Formula  Space group  System  Theory  Lattice constant a [Å]  Lattice constant c [Å]  Density [g/cm³]  Mean distance to the nearest neighbour [Å]  Shortest distance from Sr to its first shell of neighbours [Å]  Longest distance from Sr to its first shell of neighbours [Å]
TiRuSr2O6  P4/mmm  +0.8% (001) biaxial strain  PBE  3.963  7.908  5.618  2.128  2.772  2.827